Computed values

PbS₂(100) slab (No. 58), 10.8 Å thick film by WC => E_vac − E_CBM 3.93 eV
HfZrAs₂S₂(100) slab (No. 44), 3.6 Å thick film by optB88-vdW => E_vac − E_CBM 4.14 eV
ZrS2IBr (P-1), sheet, 1 layer by HSE06+D3 => E_vac − E_CBM 4.29 eV
Rb2K2BeAs2, (11-20) film, about 8 Å thick (on the ordered crystal's own axes), with Mg for the outermost Be by DFT (PBEsol) => E_vac − E_CBM 2.64 eV
Rb₂HgO₂(110) slab (No. 139), 11.6 Å thick film by HSE12s+SOC => E_vac − E_CBM 1.16 eV
ZrMoO4 (I41/amd), (110) surface, 8.8 Å film by DFT (r2SCAN) => E_vac − E_CBM 2.95 eV
CsRbPdSe₂(010) slab (No. 44), 15.2 Å thick film by DFT (PBEsol) => E_vac − E_CBM 3.39 eV
Cs₂TeI₄(101) slab (No. 139), 12.9 Å thick film by TASK => E_vac − E_CBM 2.69 eV
monoclinic GeO₂(001) slab (No. 14), 7.0 Å thick film by DFT (PBEsol) => E_vac − E_CBM 5.56 eV
vacancy-ordered double perovskite Rb2ZrCl6 (Fm-3m), (111) surface, 11.7 Å film by DFT (PBEsol) => E_vac − E_CBM 3.29 eV
GaB₂P₃(100) slab (No. 44), 8.4 Å thick film by r²SCAN+SOC => E_vac − E_CBM 4.78 eV
KLi₂F₃(100) slab (No. 139), 5.6 Å thick film by N12-SX => E_vac − E_CBM 1.00 eV
antifluorite Mg₂Ge(110) slab, 9.0 Å thick film by HISS => E_vac − E_CBM 3.18 eV
RbGaPH(112̄0) slab (No. 156), 7.9 Å thick film by MS1 => E_vac − E_CBM 1.58 eV
Mn₂ZrWO₈(010) slab (No. 65), 7.0 Å thick film by r²SCAN+rVV10 (remark: not the ground state) => E_vac − E_CBM 5.59 eV
In₅As₄Sb(100) slab (No. 44), 4.4 Å thick film by DFT (PBEsol) => E_vac − E_CBM 3.65 eV
Cs2CrF6 (Fm-3m), (110) surface, 9.4 Å film by hybrid DFT (HSE06) => E_vac − E_CBM 5.67 eV
In₄GaAs₅(100) slab (No. 82), 14.2 Å thick film by DFT (PBEsol) => E_vac − E_CBM 3.99 eV
W2Mo3S2Se8, Al substituting for Mo (site 3 of 3) in a sheet, 1 in 6 by SCAN+rVV10 => E_vac − E_CBM 5.20 eV
RbScO₂(110) slab (No. 122), 10.5 Å thick film by DFT (LDA) => E_vac − E_CBM 1.88 eV
Ba₂TlPCl₂(112̄0) slab (No. 187), 4.4 Å thick film by DFT (r2SCAN) => E_vac − E_CBM 2.28 eV
In₂GeTe₆(100) slab (No. 15), 12.4 Å thick film by DFT (PBEsol) => E_vac − E_CBM 4.52 eV
Sn₃Se₄(110) slab (No. 12), 3.8 Å thick film by MS-B86bl => E_vac − E_CBM 4.44 eV
GaSe₂ (No. 2), sheet, 2-layer-thick film by HISS => E_vac − E_CBM 3.72 eV